First-principles data

With MGGAC, we obtain for triclinic CH₇Al₃O (space group P1̄, #2) (at the lattice parameters of CH₇Ga₃O) (remark: doubtful) a hole conductivity effective mass (directional harmonic mean) of 1.260 mₑ.
Calculations on tetragonal Na₃AlF₆ (space group I4/mmm, #139) (at 20 GPa) with DFT-PBEsol (remark: doubtful) yield a hole conductivity effective mass (directional harmonic mean) of 5.139 mₑ.
With DFT-PBEsol, we obtain for orthorhombic SrCa₂MoN₄ (space group Pmn2₁, #31) (remark: doubtful) a hole conductivity effective mass (directional harmonic mean) of 1.704 mₑ.
Calculations on Cs2Rb2Mg4Sb3As (space group I4mm) with DFT-PBEsol yield a hole conductivity effective mass (directional harmonic mean) of 0.499 mₑ, a VRH shear modulus G of 12.98 GPa, an E_Hill of 32.13 GPa, an elastic stiffness coefficient c11 of 51.50 GPa and an elastic stiffness coefficient c12 of 6.48 GPa.
Calculations on orthorhombic Ti₃Pt₃Ge₂Si (space group Imm2, #44) (ε_biax = +0.8% in the (001) plane) with DFT-PBEsol yield a hole conductivity effective mass (directional harmonic mean) of 0.730 mₑ, a ΔE vs. the undeformed cell of 1.274 meV atom⁻¹ and an average in-plane normal stress (+ tensile, − compressive) of 1.580 GPa.
With DFT (LDA), we obtain for In3Al2B3P8 (space group P222) (+2% biaxial strain in the (010) plane, other dimensions held) a hole conductivity effective mass (directional harmonic mean) of 0.241 mₑ.
Calculations on orthorhombic AlGaS₂Se (space group Cmc2₁, #36) (ε_biax = -0.8% in the (010) plane) with r²SCAN+D3(BJ) yield a hole conductivity effective mass (directional harmonic mean) of 0.907 mₑ, a ΔE vs. the undeformed cell of 1.543 meV atom⁻¹ and an average in-plane normal stress (+ tensile, − compressive) of -1.443 GPa.
Calculations on CO₂-III (space group Cmce, #64) (at 6 GPa) with mBJ yield a hole conductivity effective mass (directional harmonic mean) of 2.774 mₑ.
With DFT (r2SCAN), we obtain for monoclinic Be₂Si₂PAs₃ (space group C2, #5) a hole conductivity effective mass (directional harmonic mean) of 0.249 mₑ and a median of the energy distribution of optical transitions of 4.967 eV.
With SCAN+rVV10, we obtain for orthorhombic Na₂SnI₄ (space group Cmmm, #65) (remark: doubtful) a hole conductivity effective mass (directional harmonic mean) of 0.866 mₑ.
With rev-vdW-DF2, we obtain for orthorhombic C₂H₆Cl₅SeTa (space group Cmc2₁, #36) (at 2 GPa) a hole conductivity effective mass (directional harmonic mean) of 4.140 mₑ.
With rev-vdW-DF2, we obtain for monoclinic ScBr₂I (space group C2/m, #12) a hole conductivity effective mass (directional harmonic mean) of 0.693 mₑ, a VRH shear modulus G of 7.71 GPa, an E_Hill of 19.88 GPa and an isotropic Poisson ratio (VRH) of 0.289.